Calculated properties

Task: estimate the RPBE result for Cl at a vacancy of Al near Al on Hf's site in HfAl (Cmcm) (remark: not checked against measurements).
Answer: formation energy relative to that of off-center Cl on Hf's site -0.39 eV